First-principles data

With r2SCAN-L, we obtain for Al3N2P (P3m1) (+3% shear, axes [0001] and [11-20]) a D(E) averaged from about 0.4 eV below to about 0.4 eV above EF of 0.036 states/eV per atom, an elastic strain energy of 2.446 meV/atom and a shear component of the stress tensor of 2.042 GPa. Calculations on Ti5MoC4Si2 (P3m1) with DFT (r2SCAN) yield a D(E) averaged from about 0.4 eV below to about 0.4 eV above EF of 0.302 states/eV per atom. With hybrid DFT (HSE06), we obtain for Al4Fe3MnY2C2 (Fmmm) a D(E) averaged from about 0.4 eV below to about 0.4 eV above EF of 0.318 states/eV per atom. Calculations on CPb3 (P3m1) with GAM yield a D(E) averaged from about 0.4 eV below to about 0.4 eV above EF of 0.419 states/eV per atom. Calculations on CdPbS2 (P4/mmm) with hybrid DFT (HSE06) yield a D(E) averaged from about 0.4 eV below to about 0.4 eV above EF of 0.079 states/eV per atom, a maximum zone-centre phonon frequency ω_max of the modelled cell of 171.3 cm⁻¹ and a mixing energy relative to PbS and CdS in the Fm-3m structure of 83.50 meV/atom. Calculations on Pt8CuCo (Cmmm) with DFT (r2SCAN) yield a D(E) averaged from about 0.4 eV below to about 0.4 eV above EF of 1.115 states/eV per atom, a spin polarisation of the electronic states near the Fermi level of -17.10 %, a maximum zone-centre phonon frequency ω_max of the modelled cell of 226.3 cm⁻¹, a maximum atom-resolved spin moment of 2.293 μ_B and a mixing energy relative to CoPt4 and CuPt4 in the I4/mmm structure of 10.45 meV/atom. With rev-vdW-DF2, we obtain for Al9WTi2 (Fmmm) a D(E) averaged from about 0.4 eV below to about 0.4 eV above EF of 0.297 states/eV per atom. Calculations on Mg2BaGe2 (Fmmm) with PBEsol+D3 yield a D(E) averaged from about 0.4 eV below to about 0.4 eV above EF of 0.363 states/eV per atom. With DFT (r2SCAN), we obtain for Ga3RuCaLi (R3m) a D(E) averaged from about 0.4 eV below to about 0.4 eV above EF of 0.482 states/eV per atom, a maximum zone-centre phonon frequency ω_max of the modelled cell of 347.8 cm⁻¹ and a mixing energy relative to Ca2RuGa3 and Li2RuGa3 in the R-3m structure of 0.275 meV/atom. With optPBE-vdW, we obtain for Al9Nb2Ti (Fmmm) (external pressure of 5 GPa) a D(E) averaged from about 0.4 eV below to about 0.4 eV above EF of 0.283 states/eV per atom. Calculations on Au2Ru2MoTa (Amm2) with DFT-PBEsol yield a D(E) averaged from about 0.4 eV below to about 0.4 eV above EF of 0.689 states/eV per atom and a maximum zone-centre phonon frequency ω_max of the modelled cell of 232.0 cm⁻¹. Calculations on Pd3Pt6ScY2 (C2/m) ((010) in-plane biaxial strain of -1.5%) with hybrid DFT (HSE06) yield a D(E) averaged from about 0.4 eV below to about 0.4 eV above EF of 0.500 states/eV per atom, an elastic strain energy of 7.778 meV/atom and a mean in-plane normal stress in the tension-positive convention of -4.965 GPa. Calculations on ZnIr2Cr (Cmmm) with DFT-PBEsol yield a D(E) averaged from about 0.4 eV below to about 0.4 eV above EF of 0.725 states/eV per atom and a maximum zone-centre phonon frequency ω_max of the modelled cell of 293.8 cm⁻¹. Calculations on Sc6TaNbO2 (Fm-3m) with hybrid DFT (HSE06) yield a D(E) averaged from about 0.4 eV below to about 0.4 eV above EF of 0.870 states/eV per atom, a maximum zone-centre phonon frequency ω_max of the modelled cell of 395.5 cm⁻¹ and a mixing energy relative to Sc3NbO and Sc3TaO in the Pm-3m structure of -0.649 meV/atom. With DFT (r2SCAN), we obtain for Ag4Ti5ScIn2 (I4/mmm) a D(E) averaged from about 0.4 eV below to about 0.4 eV above EF of 0.790 states/eV per atom, a spin polarisation of the electronic states near the Fermi level of 10.75 %, a maximum zone-centre phonon frequency ω_max of the modelled cell of 255.0 cm⁻¹ and a maximum atom-resolved spin moment of 1.208 μ_B. With HISS, we obtain for La6AsP2Sb3 (C2/m) a D(E) averaged from about 0.4 eV below to about 0.4 eV above EF of 0.075 states/eV per atom and a mixing energy relative to La2AsSb and La2PSb in the R-3m structure of 1.090 meV/atom. With optB88-vdW, we obtain for ScRh3B2 (P6/mmm) a D(E) averaged from about 0.4 eV below to about 0.4 eV above EF of 0.446 states/eV per atom. Calculations on Nb3HfS6Te2 (P3m1) with r2SCAN+D3(BJ) yield a D(E) averaged from about 0.4 eV below to about 0.4 eV above EF of 0.593 states/eV per atom. With rev-vdW-DF2, we obtain for InRu3SiGe (I4/mmm) a D(E) averaged from about 0.4 eV below to about 0.4 eV above EF of 0.482 states/eV per atom. Calculations on Pt2MnMg (Pmmm) with HSE12 yield a D(E) averaged from about 0.4 eV below to about 0.4 eV above EF of 0.192 states/eV per atom and a maximum atom-resolved spin moment of 4.490 μ_B. Calculations on ordered Ta0.5Nb0.5W4Mo (Cm) with DFT-PBEsol (remark: doubtful: it relaxed to a cell whose proportions differ from the given one's by over 8%) yield a D(E) averaged from about 0.4 eV below to about 0.4 eV above EF of 0.441 states/eV per atom, a G_VRH of 135.7 GPa, a polycrystalline Young's modulus (Hill) of 352.7 GPa, a maximum zone-centre phonon frequency ω_max of the modelled cell of 263.8 cm⁻¹, a mixing energy relative to NbW4Mo and TaW4Mo in the Amm2 structure of -0.078 meV/atom and a Poisson's ratio from the Hill-averaged bulk and shear moduli of 0.300. Calculations on ScInO2 (C2/m) with AM05 yield a D(E) averaged from about 0.4 eV below to about 0.4 eV above EF of 0.321 states/eV per atom. Calculations on CaZnSi (Cmcm) with optB88-vdW yield a D(E) averaged from about 0.4 eV below to about 0.4 eV above EF of 0.281 states/eV per atom. Calculations on InB2N2P (P3m1) with DFT (LDA) yield a D(E) averaged from about 0.4 eV below to about 0.4 eV above EF of 0.212 states/eV per atom. Calculations on Al3PdSr2 (P-6m2) with vdW-DF2 yield a D(E) averaged from about 0.4 eV below to about 0.4 eV above EF of 0.652 states/eV per atom and a maximum zone-centre phonon frequency ω_max of the modelled cell of 346.9 cm⁻¹. With HSE06+D3(BJ), we obtain for PtSnHf2Se8 (P2/m) a D(E) averaged from about 0.4 eV below to about 0.4 eV above EF of 0.106 states/eV per atom. Calculations on Ni2LiGe (Immm) with DFT (r2SCAN) yield a D(E) averaged from about 0.4 eV below to about 0.4 eV above EF of 0.576 states/eV per atom and a maximum zone-centre phonon frequency ω_max of the modelled cell of 468.3 cm⁻¹. Calculations on ordered Sr0.5Ca1.5Pb3Ga (R3m) (with the lattice vectors of SrCa3Mg6Ga2) with hybrid DFT (HSE06) (remark: doubtful) yield a D(E) averaged from about 0.4 eV below to about 0.4 eV above EF of 0.408 states/eV per atom. With TM, we obtain for ZnY2ScN (P4/mmm) a D(E) averaged from about 0.4 eV below to about 0.4 eV above EF of 0.622 states/eV per atom. With rMS-RPBEl, we obtain for ordered Ta0.5Nb0.5W5 (P-1) a D(E) averaged from about 0.4 eV below to about 0.4 eV above EF of 0.393 states/eV per atom. Calculations on RuAl5 (I4/mcm) with TM yield a D(E) averaged from about 0.4 eV below to about 0.4 eV above EF of 0.451 states/eV per atom. Calculations on W2MoNb (P4/mmm) with DFT (r2SCAN) yield a D(E) averaged from about 0.4 eV below to about 0.4 eV above EF of 0.408 states/eV per atom, a maximum zone-centre phonon frequency ω_max of the modelled cell of 271.3 cm⁻¹ and a mixing energy relative to NbW3 and NbMo3 in the P4/mmm structure of 16.34 meV/atom.